At the r2SCAN level, Zr2Rh2Ga [Immm] shows a hyperbolic bandwidth of 0.00 eV and an average interband contribution to Im(ε) in the 800–2500 nm range of 36. At the r2SCAN level, Th2CoNiSi4 [Amm2] shows a formation energy from the elements of -0.83 eV/atom. According to HSE06, FrFeF3 [C2/m] has a calculated minimum direct band gap of 3.57 eV and a calculated band gap including spin-orbit coupling of 3.55 eV. At the r2SCAN level, V6SnAs [Pm-3] shows a real part of the dielectric function at 633 nm of -3.5 and an absorptive part ε_2 of the complex permittivity for 633 nm light of 33. According to r²SCAN+U, CrMoF6 [R-3] has a C11 of 63.7 GPa, a C12 of -6.7 GPa, a C13 of 31.7 GPa, a C33 of 88.2 GPa, a C44 of 56.5 GPa and a C14 of -28.1 GPa. At the r2SCAN level, Ta2Rh9Cu [P4/mmm] shows a Fermi-level density of states g(E_F) in the presence of SOC of 0.86 per eV per atom and a cohesive energy including spin-orbit coupling of 5.92 eV/atom. According to r2SCAN, Ni6IrCu [P4/mmm] has a magnetic moment of 0.64 Bohr magnetons per atom. According to r2SCAN, CsRbCO3 [C2/c] has a C11 of 72.4 GPa, a C12 of 29.5 GPa, a C13 of 19.0 GPa, a C22 of 71.3 GPa, a C23 of 18.1 GPa and a C33 of 35.5 GPa.